First-principles data

r2SCAN+D3(BJ)+SOC run on TaWN2 (Pmm2, orthorhombic) finished: density of states within about 0.4 eV of the Fermi energy = 0.367 states/eV per atom